1. Y2AlGe2 (P4/mbm): DFT (r2SCAN) 4p orbital population per Ge atom (occupied states) 3.0, DOS-weighted average of E − E_F over occupied Ge 4p states -3.42 eV
2. hexagonal V2MoB6 (P6/mmm): DFT (r2SCAN) 3d orbital population per V atom (occupied states) 3.9, DOS-weighted average of E − E_F over occupied V 3d states -3.34 eV, 4d orbital population per Mo atom (occupied states) 5.2, DOS-weighted average of E − E_F over occupied Mo 4d states -4.73 eV, 2p orbital population per B atom (occupied states) 2.5, DOS-weighted average of E − E_F over occupied B 2p states -6.55 eV